Simulation summary

CaAg₂La [Fm3̄m, no. 225], on the lattice of CaMg2La
functional: PBEsol
phonon-limited resistivity at 300 K: 44 μΩ cm